Computed values

atomic O adsorbed on α-quartz SiO2(10-10) with 7.6 vicinal silanols per nm², coverage 0.76 per nm², reacted: O2H (with OH from the surface, on Si); ωB97M-V//r²SCAN+rVV10 (remark: the same calculation in r2SCAN+rVV10 missed its lab check; other products may be lower); reactive adsorption energy from the gas (negative if exothermic) -1.50 eV